Computed values

Within RPBE//rev-vdW-DF2, Mo(PF3)6(a) → Mo(PF3)5(a) + PF3(a) at the Si-terminated Mo3Si(110) surface is found to have a transition-state energy referenced to the vapor-phase reactant of 1.90 eV. the reaction Mo(Cp)* → Mo* + (Cp)* on Mo(110) precovered with 10.7 O per nm² (in-plane cell area 1.12 nm²) was studied in r²SCAN+rVV10//rev-vdW-DF2 (remark: this method puts whole depositions too far uphill; the layer rearranges into a higher form than its reference, and a lower one may exist; the layer has a lower arrangement that the search missed), where its ΔrE for separately adsorbed species equals 1.12 eV. Within RPBE//rev-vdW-DF2, Ir(C2H5)(CO)3 adsorbed on Al/Ir-terminated IrAl(110) (remark: the same calculation in rev-vdW-DF2 missed its lab check) is found to have a formation energy taking Ir(s), CH4(g), H2O(g) and H2(g) as the reference states of 6.46 eV. C2H2 adsorbed on the Ni (111) facet was studied in rev-vdW-DF2, where its zero-point energy change on adsorption (ΔZPE) equals 0.06 eV, its net adsorbate charge (Bader partitioning of the electron density) equals -0.58 e, its work function change upon adsorption at one adsorbate per 0.85 nm² equals -0.48 eV and its upper end of the adsorbate's harmonic vibrational spectrum equals 2975 cm-1. Within B3LYP-D4/C-PCM with 12 explicit outer waters, the aqueous species Ti(NH3)(H2O)5³⁺ (octahedral, S = 1/2) is found to have an average bond distance between titanium and ammine nitrogen of 2.179 Å, an average Ti–Ow bond distance of 2.066 Å, a hydrogen-bond number NHB (donor: solute, acceptor: outer waters) of 10 and a number of hydrogen bonds accepted from outer-sphere water molecules of 1. The reaction O-H* + GeH4 → O-GeH3* + H2 on OH-terminated amorphous Al2O3 (7.2 OH nm⁻²) (A = 1.11 nm² per cell) was studied in r²SCAN+rVV10 (remark: not checked against measurements; one patch of a glass that a learned potential made; other bonds change too; the slab has a lower form), where its final-state energy with products adsorbed, relative to reactants at infinite separation equals -0.25 eV, its overall reaction energy, separated reactants to separated products equals -0.17 eV and its E_des of the gaseous product equals 0.08 eV. The reaction Ru(tmm)(CO)3 → Ru(tmm)(CO)2* + CO (Ru(tmm)(CO)3 = tricarbonyl(trimethylenemethane)ruthenium) at a full inhibitor layer of (tert-butyl)(dimethylamino)dimethylsilane (bound by SiMe2(tBu)(NMe2) + H* → SiC6H15* + C2H7N; 2.1 per nm²), less one molecule per cell, on OH-terminated amorphous SiO2 (4.1 OH nm⁻²) (surface cell area 1.45 nm², p = 10 Pa) was studied in transition-state theory on ωB97M-V//r²SCAN+rVV10 (remark: not checked against measurements; one patch of a glass that a learned potential made; the slab has a lower form; with estimated vibrations), where its log10 of the net turnover frequency in s⁻¹ at 150 °C, neglecting competing reactions equals -12.7, its log10 of the net turnover frequency in s⁻¹ at 250 °C, neglecting competing reactions equals -10.6 and its log10 of the net turnover frequency in s⁻¹ at 350 °C, neglecting competing reactions equals -9.2. Randomly distributed Al vacancies in Al3Sc (space group #221) (5.8 defects per 100 lattice sites, i.e. 8% of the Al sublattice) was studied in r²SCAN on PBEsol geometries, where its DOS at EF equals 0.35 states/(eV atom). The 1/2⟨110⟩ 60° dislocation in Ir (space group Fm-3m) (Burgers vector 1/2⟨110⟩, line along ⟨110⟩, glide plane (111), dipole array with cores 24 Å apart) was studied in DFT (PBEsol) (remark: not checked against measurements; includes a splitting whose width the cell sets), where its dislocation core energy with the core cutoff radius set to b equals 0.313 eV/Å. H_i in a-In-Ga-Zn-O (In:Ga:Zn = 1:1:2) (charge +1, H bonded to an O whose In neighbours lie at 2.18 and 2.19 Å, next O at 2.43 Å from the H) was studied in DFT (r2SCAN) (remark: a learned potential made the glass; this method's wavenumbers just missed their lab check), where its O-H stretching mode frequency (harmonic) equals 3674 cm-1, its oxygen–hydrogen bond length equals 0.970 Å and its net atomic charge of H from Bader analysis equals 0.58 e. Al–Cl bond cleavage in Al(N(CH3)2)Cl2* yielding Al(N(CH3)2)Cl* and Cl* on the Al/Rh termination of RhAl(110) was studied in RPBE//rev-vdW-DF2, where its activation energy (Ea) relative to the adsorbed reactant state equals 0.14 eV and its transition-state energy referenced to the vapor-phase reactant equals -0.86 eV. Within detailed balance with unit sticking on optB88-vdW//rev-vdW-DF2, Al(CH3CH(CH2)CH3)2(EtCp) adsorbed on Al/Co-terminated CoAl(110) (remark: the same calculation in rev-vdW-DF2 missed its lab check on binding energies; the program warned about an electronic state) is found to have a log10(kd/s⁻¹) for desorption at 200 °C of -10.9, a log10(kd/s⁻¹) for desorption at 300 °C of -5.4 and a log10(kd/s⁻¹) for desorption at 400 °C of -1.5.